DFT results

- monoclinic ZrO₂ (P2₁/c, #14), niobium-vacancy pair (Nb_{Zr}–V_{O}), charge -2, spin 1/2, on the O site with 4 Zr at a mean 2.21 Å, about C1 symmetry, nucleus: Zr with 6 O at 2.11 to 2.24 Å, 3.12 Å from the atom with the most spin: DFT-HSE06 (remark: hardly checked against measurements for such a metal; the isotropic part is numerically unsure by about 3 MHz; the isotropic part lacks core polarization) principal ⁹¹Zr hyperfine value (smallest in size) -5.39 MHz, principal ⁹¹Zr hyperfine value (middle in size) -15.1 MHz, principal ⁹¹Zr hyperfine value (largest in size) -18.0 MHz
- ordered Hf₀.₅Zr₀.₅O₂ (Pc, #7), manganese-for-hafnium substitution (Mn_{Hf}), polar orthorhombic phase, Hf and Zr in alternate (001) planes, charge +1, spin 2, about C1 symmetry, nucleus: Zr with 7 O at 2.02 to 2.33 Å, 3.28 Å from the atom with the most spin: DFT-HSE06 (remark: hardly checked against measurements for such a metal; a state with opposed spins is lower; the ground state is unsure; the isotropic part is numerically unsure by about 3 MHz; the isotropic part lacks core polarization) principal ⁹¹Zr hyperfine value (smallest in size) -2.92 MHz, principal ⁹¹Zr hyperfine value (middle in size) -3.08 MHz, principal ⁹¹Zr hyperfine value (largest in size) -4.26 MHz
- bixbyite In₂O₃ (Ia3̄, #206), magnesium-zirconium pair (Mg_{In}–Zr_{In}), charge +1, spin 1/2, on the In site with 6 O at a mean 2.18 Å and the In site with 6 O at a mean 2.19 Å, about C1 symmetry, nucleus: Zr with 6 O at 2.05 to 2.20 Å, part of the defect, 4.98 Å from the atom with the most spin: DFT-HSE06 (remark: the isotropic part is numerically unsure by about 3 MHz; the isotropic part lacks core polarization) principal ⁹¹Zr hyperfine value (smallest in size) 0.01 MHz, principal ⁹¹Zr hyperfine value (middle in size) -0.03 MHz, principal ⁹¹Zr hyperfine value (largest in size) -0.31 MHz
- monoclinic HfO₂, zirconium-vacancy pair (Zr_{Hf}–V_{O}), charge -1, spin 1/2, on the O site with 4 Hf at a mean 2.20 Å, about C1 symmetry, nucleus: Zr with 6 O at 2.12 to 2.28 Å, part of the defect and with the most spin: DFT-HSE06 (remark: hardly checked against measurements for such a metal; much of the isotropic part may be the PAW potential's error; the isotropic part is numerically unsure by about 3 MHz; the orbital term is left out, and may be large; the isotropic part lacks core polarization) principal ⁹¹Zr hyperfine value (smallest in size) 22.4 MHz, principal ⁹¹Zr hyperfine value (middle in size) 45.4 MHz, principal ⁹¹Zr hyperfine value (largest in size) 67.7 MHz
- zircon-type ZrSiO₄, vacancy on the zirconium sublattice (V_{Zr}), charge -1, spin 1/2, about C1 symmetry, nucleus: Zr with 8 O at 2.11 to 2.29 Å, 4.22 Å from the atom with the most spin: DFT-HSE06 (remark: this charge is never the stable one; the state is in doubt; the isotropic part is numerically unsure by about 3 MHz; the isotropic part lacks core polarization) principal ⁹¹Zr hyperfine value (smallest in size) 0.54 MHz, principal ⁹¹Zr hyperfine value (middle in size) 0.82 MHz, principal ⁹¹Zr hyperfine value (largest in size) 1.06 MHz
- AlN, germanium-zirconium pair (Ge_{Al}–Zr_{Al}), charge -1, spin 1/2, about Cs symmetry, nucleus: Zr with 4 N at 2.01 to 2.28 Å and 1 Ge at 2.60 Å, part of the defect and with the most spin: DFT-HSE06 (remark: hardly checked against measurements for such a metal; much of the isotropic part may be the PAW potential's error; the isotropic part is numerically unsure by about 3 MHz; the orbital term is left out, and may be large; the isotropic part lacks core polarization) principal ⁹¹Zr hyperfine value (smallest in size) 41.4 MHz, principal ⁹¹Zr hyperfine value (middle in size) 43.5 MHz, principal ⁹¹Zr hyperfine value (largest in size) 83.5 MHz